We ran optB88-vdW on SnTiSi₂O₈ in P3, No. 143 (at 4 GPa) and found that its reciprocal of the direction-averaged inverse hole effective mass is 2.518 m_0.
When InAg₃O₂ (indium silver oxide) in Cmce, No. 64 is calculated with MS2, the mean density of states in a window of roughly ±0.4 eV centred on E_F is 0.120 states/eV per atom.
We ran DFT (PBEsol) on intermetallic Cu₄CoNiSn₂ in Amm2, No. 38 and found that its mean density of states in a window of roughly ±0.2 eV centred on E_F is 0.580 states/eV per atom.
When NaY₂CuS₄ (sodium yttrium copper sulfide) in Cmcm, No. 63 is calculated with DFT (PBE), the reciprocal of the direction-averaged inverse hole effective mass is 0.667 m_0.